First-principles data

Formula	Space group	System	Functional	Remark	Result
YLi3P2	P-3m1, #164	-	mBEEF	-	theoretical minimum direct band gap 1.715 eV
AlNiCoMn	F-43m, #216	-	PBEsol	-	bulk elastic modulus 186 GPa
D022 NbPd3	I4/mmm	-1.5% biaxial strain in the (110) plane, other dimensions held	PET-OMat-S (machine-learned potential)	without LO-TO splitting	highest optical phonon frequency at Γ 215 cm^-1
MnSnF6	P-1	-	SCAN+rVV10	not the ground state	net magnetization 0.62 μB per atom